{"formula": "Ga₂S₂Te", "sg": "Immm", "xc": "WC", "ΔHf [eV atom⁻¹]": -0.36}
{"formula": "SnPd₅As₂", "sg": "Immm", "xc": "r2SCAN+rVV10", "ΔHf [eV atom⁻¹]": -0.39}
{"formula": "Mg₃Cd₄S₆Se", "sg": "R3m", "xc": "r2SCAN meta-GGA", "ΔHf [eV atom⁻¹]": -1.14}
{"formula": "Ti4Ru3Cu", "sg": "Fmmm", "xc": "BEEF-vdW", "remark": "doubtful: it includes the strain energy of another functional's geometry", "ΔHf [eV atom⁻¹]": -0.55}
{"formula": "MnN2O2", "sg": "P-3m1", "xc": "rSCAN", "remark": "doubtful: it includes the strain energy of another functional's geometry", "ΔHf [eV atom⁻¹]": -1.12}
{"formula": "Hg₂Eu", "sg": "P6/mmm", "xc": "GGA-PBEsol", "ΔHf [eV atom⁻¹]": -0.59}
{"formula": "Ni₃Ru₃Mo₂", "sg": "P6̄m2", "xc": "r2SCAN-L", "remark": "doubtful: it includes the strain energy of another functional's geometry", "ΔHf [eV atom⁻¹]": -0.03}
{"formula": "AgCo₂Nb", "sg": "Pm3̄m", "xc": "rMS-RPBEl", "ΔHf [eV atom⁻¹]": 0.16}